First-principles data

1. MnLaSi [P4/nmm, #129], neutral point defect V_La, 24-atom cell: PBEsol mean outward relaxation of the nearest neighbours around the defect -0.039 Å, largest displacement magnitude among host-lattice atoms 0.146 Å
2. GaInN2 [P3m1, #156], neutral point defect V_In (site 1 of 3), 36-atom cell: PBEsol mean outward relaxation of the nearest neighbours around the defect 0.083 Å, largest displacement magnitude among host-lattice atoms 0.192 Å
3. In6GaP7 [R3m, #160], neutral point defect V_In (site 2 of 6), 42-atom cell: PBEsol mean outward relaxation of the nearest neighbours around the defect -0.301 Å, largest displacement magnitude among host-lattice atoms 0.384 Å
4. WTi3C4 [R-3m], neutral C vacancy (next to 6 Ti), 32-atom cell: PBEsol mean outward relaxation of the nearest neighbours around the defect 0.075 Å, largest displacement magnitude among host-lattice atoms 0.088 Å